{"compound": "Ga5InAs3Sb3", "space_group": "P3m1", "system": "biaxial ε∥ = +1.6%, (0001) plane", "method": "GGA-PBEsol", "remark": "without LO-TO splitting", "maximum zone-center phonon frequency (no LO-TO splitting) [1/cm]": 249}
{"compound": "TiTaSi4", "space_group": "C2/m", "method": "r²SCAN+SOC", "remark": "doubtful: it includes the strain energy of another functional's geometry", "ΔEf [eV atom⁻¹]": -0.34}
{"compound": "SiAsN", "space_group": "P213", "method": "PET-OMAD-S (machine-learned potential)", "cell volume per atom [Å³ per atom]": 12.1}
{"compound": "Co2Ni3Ag", "space_group": "P4/mmm", "system": "-1.5% biaxial strain in the (001) plane", "method": "GGA-PBEsol", "total magnetic moment per atom [μ_B/atom]": 0.86}
{"compound": "HfCdO3", "space_group": "R-3", "method": "SevenNet-0 (machine-learned potential)", "remark": "without LO-TO splitting", "maximum zone-center phonon frequency (no LO-TO splitting) [1/cm]": 624}
{"compound": "AlSiP", "space_group": "P3m1", "system": "biaxial ε∥ = -3%, (0001) plane", "method": "GGA-PBEsol", "remark": "without LO-TO splitting", "maximum zone-center phonon frequency (no LO-TO splitting) [1/cm]": 520}
{"compound": "MnCoO3", "space_group": "R3", "observed": "MnCoO3 (ilmenite, R-3): saturation moment per atom 0.14 μB (approximate, per formula unit)", "method": "r²SCAN", "total magnetic moment per atom [μ_B/atom]": 0.60}
{"compound": "Ca8N2P2TeSe", "space_group": "Amm2", "method": "HSE", "remark": "without LO-TO splitting", "maximum zone-center phonon frequency (no LO-TO splitting) [1/cm]": 514}
{"compound": "VHfCa2N4", "space_group": "P2/m", "system": "with the lattice vectors of Ca2HfTaN4", "method": "GGA-PBEsol", "remark": "doubtful: the cells may be in different spin or electronic states, so their differences needn't come from the stated change", "electronic density of states near the Fermi level (within about 0.2 eV) [states/eV per atom]": 0.406}
{"compound": "Mn2FeGe", "space_group": "F-43m", "method": "HSE", "remark": "doubtful", "ΔEf [eV atom⁻¹]": 0.16}
{"compound": "GaInN2", "space_group": "Pmn21", "method": "PET-MAD-S 1.6 (machine-learned potential)", "cell volume per atom [Å³ per atom]": 13.3}
{"compound": "Sn2MgAs2", "space_group": "Cmc21", "method": "GGA-PBEsol", "cell volume per atom [Å³ per atom]": 24.1}
{"compound": "MgInAlSe4", "space_group": "I-4", "system": "+1.5% biaxial strain in the (110) plane", "method": "GGA-PBEsol", "cell volume per atom [Å³ per atom]": 27.2}
{"compound": "Cd3SSeTe", "space_group": "Imm2", "method": "PET-OMat-S (machine-learned potential)", "bulk elastic modulus [GPa]": 43}
{"compound": "zincblende CdTe", "space_group": "F-43m", "system": "uniaxially strained by +2% along [001]", "observed": "unstrained CdTe (cubic, F-43m): band gap 1.44 eV (direct)", "method": "HSE", "calculated minimum direct energy gap [eV]": 1.468}
{"compound": "FeCaSrBaO5", "space_group": "Imm2", "method": "GGA-PBEsol", "electronic density of states near the Fermi level (within about 0.4 eV) [states/eV per atom]": 0.330, "spin polarisation of the electronic states near the Fermi level [%]": -83.53}